First-principles data

- hexagonal Zn₄AuZr (P6/mmm, #191): r2SCAN density of states within about 0.4 eV of the Fermi energy 0.377 states/eV per atom
- monoclinic Sb₂Se₂Te (C2/m, #12): PET-MAD-S 1.6+D3(BJ) (machine-learned potential) bulk modulus 37 GPa
- LaCo2SiN (Cmcm): MACE-MPA-0 (machine-learned potential) enthalpy of formation -0.78 eV atom⁻¹
- tetragonal ordered Cs₀.₅Rb₀.₅MgSb (P4mm, #99), neutral Mg monovacancy, 24-atom cell, from the pure elements: r2SCAN (remark: doubtful) formation energy 2.69 eV
- GaAl3P4 (Pmm2), Sn substituting for Al (site 1 of 2), 1 in 12: HSE06 theoretical maximum bandgap in the neighbourhood of the Fermi energy 2.192 eV, theoretical highest occupied to lowest unoccupied eigenvalue gap 0.000 eV
- orthorhombic RhScSi₃ (Cmmm, #65): PBEsol (remark: without LO-TO splitting) highest-frequency Γ mode without LO–TO splitting 487 cm⁻¹
- rhombohedral InSbSe₂ (R-3m, #166), (11-20)-oriented surface, 6.2 Å film: HSE06 theoretical bandgap 0.00 eV
- WV2O6 (P42/mnm), Ga substituting for V, 1 in 8: r2SCAN lattice parameter a 4.621 Å, c-axis length 8.848 Å, average bond length at the dopant site (6 nearest neighbors) 1.983 Å, relative change in volume per atom -0.223 %